Computed values

Cu2 Mo1 (P4/mmm); PBEsol; formation energy: 0.86 eV per atom
Ni1 Ru2 W1 (I4/mmm); PBEsol; formation energy: 0.02 eV per atom
KYIn2Cl6 (R3); PBEsol; formation energy: -1.67 eV per atom
Au2 Pt1 Zn3 (P4/mmm); optPBE-vdW; lowest optical phonon at the zone centre (negative if imaginary): 39.57 cm⁻¹